[DFT-r2SCAN] Zn4MgSe3Te2 (Cm, monoclinic) (remark: without LO-TO splitting): maximum zone-center phonon frequency (no LO-TO splitting) = 293 cm-1
[DFT-PBEsol] AlGaB3N5 (R3m, rhombohedral), pressure: 10 GPa (remark: without LO-TO splitting): maximum zone-center phonon frequency (no LO-TO splitting) = 1251 cm-1